compound & symmetry & system & method & remark & result \\
\hline
bilayer of H-MoSTe (S-Mo-Te from the bottom) with its upper layer shifted 1/6 of the cell's long diagonal from AbA AbA stacking & - & sites lettered from the bottom, anions in capitals, AbA BcB is at 1/3 & r²SCAN+rVV10 & not checked against measurements; rough, as the gap is nearly or fully closed & energy relative to AbA BcB stacking 53.22 meV per unit cell; interlayer spacing between the facing atomic planes 3.656 Å; electrostatic potential step (vacuum above minus below) 2606.8 mV \\
a bilayer of GaSe-type GaInSe2 (Se-Ga-In-Se from the bottom) on ZrSe2 in AbC BaaB stacking & - & sites lettered from the bottom, anions in capitals, strained to a common lattice & optB86b-vdW & not checked against measurements; sensitive to the choice of valence shells & energy relative to AbC AccA stacking 14.79 meV per unit cell; interlayer spacing between the facing atomic planes 3.154 Å \\
amorphous gallium-zinc oxide (2:1 Ga:Zn) & - & Ga atom (bonded to 4 O; 3.94 Å from the defect) at interstitial H (charge +1; as a hydroxyl; nearest metals Ga at 2.3 Å, Zn at 2.4 Å, Ga at 2.5 Å, Ga at 2.5 Å and Zn at 2.6 Å) & r2SCAN & not checked against measurements; a learned potential made the glass; without the cell's charged background, about 0.2 eV higher per unit of positive charge; with the core hole its sign may differ & initial-state Ga 1s binding-energy shift (relative to its element's mean in the defect-free film) 0.25 eV; initial-state Ga 1s binding-energy shift (relative to the same atom without the defect) 0.17 eV \\
transition state for gas-phase oxidative addition of H$_{2}$O to Pt(CH$_{3}$)$_{2}$(CO)$_{2}$ to give PtH(CH$_{3}$)$_{2}$(OH)(CO)$_{2}$ & - & along the singlet reaction coordinate & ωB97X-D3(BJ) & - & O-H distance (breaking bond) 1.52 Å; O-H Mayer bond order (breaking bond) 0.31; Pt-O distance (forming bond) 2.16 Å; Pt-O Mayer bond order (forming bond) 0.50; Pt-H distance (forming bond) 1.63 Å; Pt-H Mayer bond order (forming bond) 0.56 \\
substrate-free ZrO$_{2}$ film with a thickness of 6 cation layers, cut parallel to the (100) plane of the polar Pca21 crystal & - & polar axis [001], bare (1×2) slab, 2 Lu on Zr sites and 1 oxygen vacancy per 51 Å², dopants in the 2nd cation layer & LDA on r²SCAN+rVV10 geometries & the same calculation in r2SCAN+rVV10 missed its lab check; the doped film is only metastable; the doped film is only metastable with the dopants in the middle; includes a rearrangement of a face with the dopants in the middle & segregation energy from the film's middle (negative if favorable) -0.122 eV per Lu \\
amorphous indium-gallium oxide (1:5 In:Ga) & - & H atom (neighbours In at 1.68 Å (which has 4 O), Ga at 2.17 Å (3 O); nearest O at 2.46 and 2.49 Å) at an O vacancy holding one H (charge -1; as H on metal; the missing O was bonded to 1 In and 2 Ga; nearest metals Ga at 1.4 Å, Ga at 1.6 Å, In at 2.4 Å, Ga at 2.8 Å and Ga at 3.4 Å) & HSE06 on r²SCAN geometries & such values missed their lab check, which had only other elements; a learned potential made the glass; metals trap two of the electrons, and in HSE06 such forms are almost never as stable as charge +1 & quadrupole coupling C_Q of ²H 0.076 MHz; field-gradient asymmetry η 0.18 \\
tungsten & Im$\bar{3}$m, no. 229 & periodically ordered alloy containing 1 Ca_W per 16 W lattice sites, W$_{15}$Ca cell in Pm-3m, no net charge, uniaxial-stress tension in [100], other stress components zero & PBEsol & not checked against measurements; earlier instabilities weren't tested & ideal tensile strength (first peak of the true stress) 26.7 GPa; engineering tensile strain at the peak stress 13.9 %; change in the ideal tensile strength from the pure host's -10.6 % \\
pristine monoclinic WO$_{3}$(001) slab after swapping 5.5 O atoms per nm² for 2 Cl atoms each & - & reaction O(surface) + 2 HCl(g) → 2 Cl(surface) + H2O(g), periodic surface cell, 1.08 nm² in area & RPBE//r²SCAN+rVV10 & not checked against measurements; a rebuilt layer, which a real surface needn't reach & mean reaction energy (from zero up to this coverage) 0.59 eV; mean reaction energy (from 3.7 per nm² up to this coverage) 1.12 eV \\